Calculated properties

We ran r2SCAN+rVV10 on PbCs2GeI6 (space group Fm-3m, no. 225) (+3% isotropic strain within the (001) plane) and found that its atomic volume is 47.1 A^3/atom.

When Al2CuNi3 (space group P-6m2, no. 187) is calculated with PBE, the atomic volume is 12.0 A^3/atom.

When SnZnN2 (space group P-6m2, no. 187) is calculated with LDA, the atomic volume is 14.0 A^3/atom.

We ran PBE on Cd2PdPt (space group C2/m, no. 12) and found that its atomic volume is 17.8 A^3/atom.

When In3GaSe4 (space group P3m1) is calculated with r2SCAN+D3(BJ), the atomic volume is 28.2 A^3/atom.

When LuNbO4 (space group Cmmm) is calculated with PBEsol, the atomic volume is 12.7 A^3/atom.

When PtCoHfSi2 (space group I-4m2, no. 119) is calculated with PBE, the atomic volume is 14.8 A^3/atom.

We ran PET-OMat-S (machine-learned potential) on InAg (space group P4/mmm, no. 123) (-1% isotropic strain within the (100) plane) and found that its atomic volume is 21.0 A^3/atom.